GGA-PBE run on ordered WS1.5Se0.5 (space group P3m1, No. 156), under uniaxial strain of +3% in the [11-20] direction (remark: doubtful: it includes the strain energy of another functional's geometry) finished: ΔE vs. the undeformed cell = 2.259 meV atom⁻¹
WC run on ZnSiS3 (space group R3c, No. 161) finished: volume = 16.8 Å³/atom
revPBE run on WZ InP, under uniaxial strain of +1.5% in the [0001] direction finished: lowest ω_opt(Γ) (< 0 if imaginary) = 55.80 1/cm
PW91 run on HfNbO4 (space group P-4m2, No. 115) finished: density of states within about 0.2 eV of the Fermi energy = 0.661 states/eV per atom